r2SCAN predicts that Ti5VIr4 (Pmma) has a Ti–Ir nearest-neighbor distance of 2.63 Å and a Ti–V nearest-neighbor distance of 2.68 Å.